Calculated properties

We ran r2SCAN+rVV10 on the zirconium trisulfide(001) surface (P2₁/m) and found that its CBM depth below vacuum (semi-local functional) is 4.87 eV and its semi-local DFT ionization potential (IP) is 6.25 eV.